Calculated properties

ScP/AlN (000-1) by r2SCAN => interfacial energy per unit area (γ_int) 2.02 J m⁻²
CoAl (110)/C49-type TiSi2 (111) by r2SCAN+rVV10 => reversible work per unit area to separate the interface into two free surfaces 3.14 J m⁻², metal–substrate work of adhesion Wa (not exceeding 2σ_metal) 3.14 J m⁻², contact angle θ 80 degrees, interfacial separation 1.75 Å
cubic TiW (111) [bcc (111)]/rhombohedral GaGeTe (0001) by r2SCAN+rVV10 => shortest interatomic distance across the interface 2.66 Å, interfacial dipole -1.16 eV
crystalline W on amorphous HfO2 with 7 O/nm² between them by r2SCAN with HSE06 band edges (remark: a learned potential made the glass; doubtful) => p-type SBH 3.869 eV
CoSi on Si(111), with segregated B by r2SCAN with HSE06 band edges (remark: this method failed its lab check) => n-type SBH 0.80 eV, p-type SBH 0.32 eV
cubic NbN (100) contact on trigonal CaCd2Sb2 (0001) by r2SCAN+rVV10 with HSE06 band edges (remark: this method failed a lab check: a barrier's change between two metals on one substrate) => n-type SBH 0.19 eV, p-type SBH 0.39 eV
a-Dy0.8Ta0.2O1.7/GaN heterojunction by r2SCAN with hybrid band edges (remark: a learned potential made the glass; this method failed a lab check: barrier for electrons; 4f levels left out) => conduction band discontinuity (barrier for electrons) 1.621 eV
hexagonal La (0001)/trigonal BaZnO2 (10-10) by r2SCAN+rVV10 => shortest interatomic distance across the interface 2.27 Å, interfacial dipole 0.81 eV
NbC/Ge (110) by r2SCAN with HSE06 band edges (remark: this method failed its lab check) => n-type SBH 0.48 eV, p-type SBH 0.18 eV
Hf4CuSi4 on BeTe(001) by r2SCAN with HSE06 band edges (remark: this method failed its lab check) => n-type SBH 1.72 eV, p-type SBH 0.69 eV
tetragonal FePt (101)/trigonal SrMg2As2 (10-11) by r2SCAN+rVV10 => shortest interatomic distance across the interface 2.60 Å, interfacial dipole 1.92 eV
tetragonal HfSiO4 (101)/tetragonal AlInP2 (112) [zincblende (110)] interface by r2SCAN+rVV10 with HSE06 band edges => valence band offset ΔEv (positive if lower in AlInP2) -2.73 eV, conduction band offset ΔEc (positive if lower in AlInP2) 2.37 eV
Fm-3m Cu(100) on P-42m AgIn5Se8(001) by r2SCAN+rVV10 (remark: this method failed a lab check: work of separation) => work per unit area to separate the interface into two free surfaces 1.22 J m⁻²
Pb/AlSb (001) by r2SCAN => interfacial energy per unit area (γ_int) 0.45 J m⁻²
crystalline Ti3TaC4/a-Al2O3, with 4.5 interfacial O atoms per nm² by r2SCAN with HSE06 band edges (remark: a learned potential made the glass; doubtful) => p-type SBH 4.524 eV
tetragonal NbGa3 (001)/tetragonal Pb2ZrTiO6 (110) [perovskite (100)] by r2SCAN+rVV10 (remark: this method failed a lab check: work of separation) => work per unit area to separate the interface into two free surfaces 1.31 J m⁻²
monoclinic Ga2O3 (100)/cubic ZnSe (110) interface by r2SCAN+rVV10 with HSE06 band edges => valence band offset ΔEv (positive if lower in ZnSe) -2.06 eV, conduction band offset ΔEc (positive if lower in ZnSe) -0.23 eV
SrZrO3/LaIn0.25Sc0.75O3 heterojunction on SrZrO3(001) by a dielectric-dependent hybrid + spin-orbit coupling (remark: this method failed a lab check: barrier for electrons) => conduction band offset ΔEc (positive if lower in SrZrO3) 0.965 eV
a-Si0.6Mg0.4O0.97N0.42/GaN heterojunction by r2SCAN with hybrid band edges (remark: a learned potential made the glass) => valence band discontinuity (barrier for holes) 0.312 eV
WTeS/WTeSe van der Waals heterostructure by r2SCAN+rVV10 => binding energy between the layers 17.77 meV Å⁻², interlayer spacing 3.433 Å, interfacial dipole 0.057 eV
Pm-3m ZrRh3(100) on Imma Zn2SnO4(001) [spinel (100)] by r2SCAN+rVV10 => shortest interatomic distance across the interface 2.03 Å, interfacial dipole 0.69 eV
crystalline RuTi/a-HfO2, with 7 interfacial O atoms per nm² by r2SCAN (remark: a learned potential made the glass) => metal work function after separation from the dielectric 4.096 eV, unrelaxed work of separation 2.616 J m⁻²
PtTeSe/SiH van der Waals heterostructure by HSE06 with r2SCAN's spin-orbit shift => computed energy gap of SiH 2.907 eV, computed energy gap of PtTeSe 1.131 eV
cubic ScSe (100)/tetragonal TeO2 (100) by r2SCAN+rVV10 => shortest interatomic distance across the interface 1.83 Å, interfacial dipole -0.52 eV